trigonal Zr₃CN₂ [P3̄m1, No. 164] by DFT-PBEsol → E_form -1.65 eV/atom
hexagonal NaNbS₂ [P6₃/mmc, No. 194], uniaxially strained by -1.5% along [0001] by DFT-PBEsol → lattice parameter a 3.384 Å, unit-cell edge length c 13.97 Å, density ρ 4.316 g/cm3, average nearest-neighbor distance ⟨dNN⟩ 2.554 Å, distance from sulfur to the closest atom in its first coordination shell 2.484 Å, longest S–neighbour distance in the first coordination sphere 2.484 Å; vs lab value: unstrained NaNbS2 (P63/mmc): a = 3.336, c = 14.52 Å